DFT results

- 3C-SiC in F-43m, aluminum interstitial, charge +3, no free-carrier scattering: r²SCAN + T-matrix and Boltzmann transport (remark: this method missed its lab check on dopants that give free carriers; the defect's scattering is probably a little low; may not be converged in the phonon mesh) critical defect density n_c for a 10% loss of lattice thermal conductivity (LTC) at room temperature 7.2e+18 cm⁻³, critical defect density n_c for a 50% loss of lattice thermal conductivity (LTC) at room temperature 1.6e+20 cm⁻³